Simulation summary

Cr<sub>4</sub>AgCdSe<sub>8</sub> in F-43m by HSE06 => net spin moment 0.80 μB/atom
Nb<sub>3</sub>Mo<sub>3</sub>PbGe in R3, uniaxial strain ε = +3% along [0001] by PBEsol => DOS within ~0.2 eV of E<sub>F</sub> 0.445 states/eV per atom, strain energy per atom 9.920 meV per atom, applied uniaxial stress (σ > 0 for tension) 6.259 GPa